Calculated properties

| formula | symmetry | case | theory | remark | result |
|---|---|---|---|---|---|
| Ca3Al2As4 | C2/c | +2.4% biaxial strain in the (010) plane, other dimensions held | PBEsol | without LO-TO splitting | maximum zone-center phonon frequency (no LO-TO splitting) 348 1/cm |
| Co5Al2In | I4/mmm, no. 139 | - | HSE06 | - | theoretical E_g 0.0 eV |
| Zn6SnO8 | Fm-3m, no. 225 | - | optPBE-vdW | - | E_f -1.5 eV atom⁻¹ |
| Hf4Ni | I4/m | at 6 GPa | LDA | - | DOS near E_F (about ±0.2 eV) 1.191 states/eV per atom |
| Cs2RuZnC6N6 | Fm-3m | - | LDA | - | reciprocal of the direction-averaged inverse hole effective mass 2.086 m₀ |
| Ca2MnO3 | Immm | - | HSE06 | - | magnetic moment per atom 0.6 μB per atom |
| MgGaBi | F-43m | - | HSE06 | - | conduction-band effective mass 0.13 m₀ |
| CdZnSn2As4 | I-4, no. 82 | at p = 4.5 GPa | r²SCAN | - | minimum optical phonon frequency ω_min at the Γ point (imaginary modes negative) 45.01 1/cm |
| MgO | Pm-3m, no. 221 | - | LDA | - | relative energy vs. the P63/mmc polymorph 610.5 meV atom⁻¹ |
| SrAlInSnO6 | R3, no. 146 | - | LDA | - | cell volume per atom 14 A^3/atom |
| CaMgS2 | P4/mmm, no. 123 | - | PET-OMAD-S (machine-learned potential) | - | E_f -1.8 eV atom⁻¹ |
| Zr2NbRuN4 | Pmm2, no. 25 | - | r²SCAN | - | DOS near E_F (about ±0.2 eV) 0.586 states/eV per atom |
| CuGeBi | P3m1, no. 156 | - | r2SCAN-L | - | cell volume per atom 23 A^3/atom |
| LaYO4 | Cm, no. 8 | - | HSE06 | - | theoretical E_g 5.6 eV |
| ZnGeO3 | Amm2, no. 38 | +2.4% [010] uniaxial strain | r²SCAN | - | theoretical E_g 2.0 eV |
| CdCrF6 | R-3 | - | PET-OMat-S (machine-learned potential) | without LO-TO splitting | maximum zone-center phonon frequency (no LO-TO splitting) 617 1/cm |